Calculated properties

NiThSi (space group I4₁md, No. 109)
functional: DFT (r2SCAN)
B0: 129 GPa